First-principles data

double perovskite Ba2ZnUO6 by r²SCAN shifted to the HSE06 gap -> absorption threshold for vertical transitions at α = 10 μm⁻¹ 4.95 eV, coefficient of direct absorption for 589 nm light 0.00 per μm, ideal PCE at 0.5 μm absorber thickness (direct transitions only) 0.0 %
cubic NaInBr2 [Fd-3m] by r²SCAN+rVV10 shifted to the HSE06 gap -> absorption threshold for vertical transitions at α = 10 μm⁻¹ 3.75 eV, coefficient of direct absorption for 589 nm light 0.00 per μm, ideal PCE at 0.5 μm absorber thickness (direct transitions only) 0.7 %
cubic LiCaIrH6 [F-43m] by r²SCAN shifted to the HSE06 gap -> absorption threshold for vertical transitions at α = 10 μm⁻¹ 5.92 eV, coefficient of direct absorption for 589 nm light 0.00 per μm, ideal PCE at 0.5 μm absorber thickness (direct transitions only) 0.0 %
monoclinic C10H4Cl2N4S4 [P21/c] by r²SCAN+rVV10 shifted to the HSE06 gap -> absorption threshold for vertical transitions at α = 10 μm⁻¹ 2.12 eV, ideal PCE at 0.5 μm absorber thickness (direct transitions only) 19.6 %
tetragonal CsAt2 [I4/mmm] by r²SCAN shifted to the HSE06 gap + spin-orbit coupling -> absorption threshold for vertical transitions at α = 10 μm⁻¹ 1.44 eV, ideal PCE at 0.5 μm absorber thickness (direct transitions only) 32.5 %
Ce2Zr2O7 pyrochlore by r²SCAN+U shifted to the HSE06 gap -> absorption threshold for vertical transitions at α = 10 μm⁻¹ 6.55 eV, coefficient of direct absorption for 589 nm light 0.00 per μm, ideal PCE at 0.5 μm absorber thickness (direct transitions only) 1.7 %
Y2Tc2O7 [Fd-3m] by r²SCAN shifted to the HSE06 gap -> absorption threshold for vertical transitions at α = 10 μm⁻¹ 3.43 eV, coefficient of direct absorption for 589 nm light 0.00 per μm, ideal PCE at 0.5 μm absorber thickness (direct transitions only) 4.0 %
C4H4N2NiO10V4 [Cmcm] by r²SCAN+rVV10 shifted to the HSE06 gap -> absorption threshold for vertical transitions at α = 10 μm⁻¹ 1.68 eV, ideal PCE at 0.5 μm absorber thickness (direct transitions only) 28.8 %
cubic Cs2BaCdCl6 [Fm-3m] by r²SCAN+rVV10 shifted to the HSE06 gap -> absorption threshold for vertical transitions at α = 10 μm⁻¹ 6.52 eV, coefficient of direct absorption for 589 nm light 0.00 per μm, ideal PCE at 0.5 μm absorber thickness (direct transitions only) 0.0 %
cubic perovskite PrAlO3 by r²SCAN shifted to the HSE06 gap -> absorption threshold for vertical transitions at α = 10 μm⁻¹ 6.19 eV, coefficient of direct absorption for 589 nm light 0.00 per μm, ideal PCE at 0.5 μm absorber thickness (direct transitions only) 0.0 %
monoclinic Na3PuV2S6 [C2/m] by r²SCAN shifted to the HSE06 gap -> absorption threshold for vertical transitions at α = 10 μm⁻¹ 1.10 eV, ideal PCE at 0.5 μm absorber thickness (direct transitions only) 24.8 %
cubic Rb2PbNiBr6 [Fm-3m] by r²SCAN+U+rVV10 shifted to the HSE06 gap -> absorption threshold for vertical transitions at α = 10 μm⁻¹ 2.93 eV, coefficient of direct absorption for 589 nm light 0.00 per μm, ideal PCE at 0.5 μm absorber thickness (direct transitions only) 6.5 %
cubic ThNH [F-43m] by r²SCAN shifted to the HSE06 gap + spin-orbit coupling -> absorption threshold for vertical transitions at α = 10 μm⁻¹ 3.92 eV, coefficient of direct absorption for 589 nm light 0.00 per μm, ideal PCE at 0.5 μm absorber thickness (direct transitions only) 0.2 %
monoclinic RbAgI4 [C2/m] by r²SCAN+rVV10 shifted to the HSE06 gap -> absorption threshold for vertical transitions at α = 10 μm⁻¹ 2.12 eV, ideal PCE at 0.5 μm absorber thickness (direct transitions only) 20.2 %
cubic Fr2NaDyBr6 [Fm-3m] by r²SCAN+rVV10 shifted to the HSE06 gap -> absorption threshold for vertical transitions at α = 10 μm⁻¹ 5.87 eV, coefficient of direct absorption for 589 nm light 0.00 per μm, ideal PCE at 0.5 μm absorber thickness (direct transitions only) 0.0 %
cubic Ac2AlRhO6 [Fm-3m] by r²SCAN shifted to the HSE06 gap -> absorption threshold for vertical transitions at α = 10 μm⁻¹ 5.76 eV, coefficient of direct absorption for 589 nm light 0.00 per μm, ideal PCE at 0.5 μm absorber thickness (direct transitions only) 0.3 %
Na2PbF4 [Fd-3m] by r²SCAN shifted to the HSE06 gap + spin-orbit coupling -> absorption threshold for vertical transitions at α = 10 μm⁻¹ 5.09 eV, coefficient of direct absorption for 589 nm light 0.00 per μm, ideal PCE at 0.5 μm absorber thickness (direct transitions only) 0.0 %
cubic Ba2SrUO6 [Fm-3m] by r²SCAN shifted to the HSE06 gap + spin-orbit coupling -> absorption threshold for vertical transitions at α = 10 μm⁻¹ 5.69 eV, coefficient of direct absorption for 589 nm light 0.00 per μm, ideal PCE at 0.5 μm absorber thickness (direct transitions only) 0.0 %
rhombohedral Fr2RbVF6 [R-3m] by r²SCAN+U shifted to the HSE06 gap -> absorption threshold for vertical transitions at α = 10 μm⁻¹ 7.49 eV, coefficient of direct absorption for 589 nm light 0.00 per μm, ideal PCE at 0.5 μm absorber thickness (direct transitions only) 0.1 %
cubic Cs2KCrH6 [Fm-3m] by r²SCAN shifted to the HSE06 gap -> absorption threshold for vertical transitions at α = 10 μm⁻¹ 5.68 eV, coefficient of direct absorption for 589 nm light 0.00 per μm, ideal PCE at 0.5 μm absorber thickness (direct transitions only) 0.0 %
cubic Cs4SrHg3F12 [Im-3m] by r²SCAN shifted to the HSE06 gap -> absorption threshold for vertical transitions at α = 10 μm⁻¹ 5.28 eV, coefficient of direct absorption for 589 nm light 0.00 per μm, ideal PCE at 0.5 μm absorber thickness (direct transitions only) 0.0 %
cubic K4Zn3SnF12 [Im-3m] by r²SCAN shifted to the HSE06 gap -> absorption threshold for vertical transitions at α = 10 μm⁻¹ 4.96 eV, coefficient of direct absorption for 589 nm light 0.00 per μm, ideal PCE at 0.5 μm absorber thickness (direct transitions only) 0.0 %
Fr2KYI6 [Fm-3m] by r²SCAN+rVV10 shifted to the HSE06 gap -> absorption threshold for vertical transitions at α = 10 μm⁻¹ 4.65 eV, coefficient of direct absorption for 589 nm light 0.00 per μm, ideal PCE at 0.5 μm absorber thickness (direct transitions only) 0.0 %
cubic Ra2ZrTiO6 [Fm-3m] by r²SCAN shifted to the HSE06 gap -> absorption threshold for vertical transitions at α = 10 μm⁻¹ 4.28 eV, coefficient of direct absorption for 589 nm light 0.00 per μm, ideal PCE at 0.5 μm absorber thickness (direct transitions only) 0.1 %